Calculated properties

PBE predicts that the (110) surface of zinc-blende SiGe in F-43m (13.9 Å film, hydrogen-capped) has an ionisation energy of 4.49 eV.